DFT results

DFT (r2SCAN) gives AlIn₃As₄ in No. 215 a crystal density of 5.173 g/cc, a mean nearest-neighbor separation of 2.540 Å, a cell length a of 5.995 Å and a mean bond length between the In site and its 4 nearest neighbours of 2.636 Å.
DFT (r2SCAN) predicts that GaAl₂B₃Sb₆ in No. 156 has an enthalpy of formation of 0.23 eV/atom.